Calculated properties

| compound | space group | theory | result |
|---|---|---|---|
| InMg2Ni | #194 | DFT (r2SCAN) | unscreened plasma energy of free electrons 5.43 eV; least unscreened plasma energy over polarisations 3.98 eV; lowest plasmon 12.56 eV; plasmonic quality −ε1/ε2 at 633 nm 0.16; sunlight absorbed by an opaque piece 38 %; daylight through a 10 nm film 23 % |
| LaMnPt2 | R-3m | DFT (r2SCAN) | permittivity at 633 nm (ε1) 0.35; permittivity at 633 nm (ε2) 18 |
| Cl6RbSbZn | #149 | r2SCAN+rVV10 | electron density of states mass 1.8 m_e; effective density of conduction states at 300 K 5.9e+19 per cm³; distance to the next conduction band 0.19 eV; hole mass 22 m_e; hole density of states mass 26 m_e; effective density of valence states at 300 K 3.3e+21 per cm³ |
| Ge2La3Rh | #62 | DFT (r2SCAN) | resistivity times mean free path along worst axis 225 ×10⁻¹⁶ Ω m² |